Formula; Space group; Functional; Remark; Elastic Debye temperature [K]
Ca2Zr3O8; C2/m; PBEsol; -; 470.4
ordered Cs0.5K0.5CaAs; P4mm; PBEsol; -; 171.4
ordered Al0.25In0.25Ga0.5Sb0.75As0.25; Cm; MACE-MPA-0 (machine-learned potential); -; 232.6
NbZnIn2; P4/mmm; HSE06; -; 302.7
ordered Ba3Sn0.5Ge0.5O; Fm-3m; LDA; -; 238.2
ScCoIr2B2; Cccm; PET-OMat-S (machine-learned potential); -; 445.3
CsPbSb; P63mc; LDA; -; 140.2
ZrCrAu8; P4/m; PBEsol; -; 212.9
Zn3STe2; Imm2; PBEsol; -; 254.8
NiAgAl; Cmcm; r²SCAN; doubtful: it relaxed to a cell whose proportions differ from the given one's by over 8%; 314.6
Li2MoOF5; Cm; PBEsol; -; 453.9
La2ZnGa; P4/mmm; PBEsol; -; 216.2